First-principles data

hexagonal BiTeCl (space group P63mc), O(Cl) center, 1 in every 8 substituted / PBE+D3(BJ) (remark: doubtful: the moment doesn't fit the electron count, so bands are partly filled on this k-mesh) / total spin moment per cell: 0.890 μB / maximum spin magnetic moment on a single atom: 0.289 μB
monoclinic Al4As3Sb (space group Cm), Si(Al) center (site 4 of 4), ε_biaxial = +1.2%, strain plane (10-10) in the ordered-cell basis, doping level 1/16 / PBEsol (remark: doubtful) / total spin moment per cell: 0.218 μB / maximum spin magnetic moment on a single atom: 0.030 μB
triclinic WMoSe4 (space group P-1), Bi(Mo) center, 1 in every 4 substituted / PBE (remark: doubtful) / total spin moment per cell: 0.250 μB / maximum spin magnetic moment on a single atom: 0.064 μB
willemite-II Si3N4, V(N)⁰ center, 28-atom supercell / PBE / total spin moment per cell: 1 μB / maximum spin magnetic moment on a single atom: 0.266 μB